DFT results

Compound  Symmetry  System  Method  Result  observed
Zn2Mn2Ba2As2Te3  I-4m2  -  HSE06  net magnetic moment μ 0.0 μB per atom  -
Ni3HgO4  P-3m1  start: HSE06  DFT (HSE06)  bandgap of the HSE06 calculation used as input to G0W0 1.46 eV  -
rubidium cyanate  Pbcm  -  r²SCAN+rVV10  D_calc 3.02 g cm⁻³; energy above the lowest-energy combination of other phases -7 meV per atom; crystal binding energy relative to isolated atoms 5.16 eV per atom  -
marcasite-type osmium diphosphide  -  -  r²SCAN+rVV10  K_0 228 GPa  -
TaMn2Ba4SbO11F  Cmc21  -  r²SCAN  formation energy -2.8 eV per atom  -
Ni9CoY2  Pmma  -  r²SCAN  volume per atom 13 A^3/atom  -
BaSrCu2S3  C2/m  -  r²SCAN  net magnetic moment μ 0.0 μB per atom  -
Cr6PdGa4  I4/mmm  -  r²SCAN  rigidity modulus 71 GPa; elastic modulus 161 GPa  -
V4NiZn3Cu2O16  C2/m  -  r²SCAN+U  rigidity modulus 53 GPa; elastic modulus 140 GPa  -
Mg3SbP  C2/m  -  r²SCAN+rVV10  net magnetic moment μ 0.0 μB per atom  -
AuMgYO3  P3  -  r²SCAN  volume per atom 14 A^3/atom  -
V2GaO4  I-4m2  -  HSE06  formation energy -2.5 eV per atom  -
ilmenite-type NaNbO3  R-3  -  r²SCAN  formation energy -2.7 eV per atom  NaNbO3 (Pbcm): formation enthalpy = -1315.9 kJ/mol (298 K)
Be3Mn2Zr  P6/mmm  -  r²SCAN  formation energy -0.1 eV per atom  -
Ti5VCrBi  R3m  -  r²SCAN  volume per atom 17 A^3/atom  -
Sc3AsO6  P21/c  -  r²SCAN+rVV10  formation energy -3.2 eV per atom  -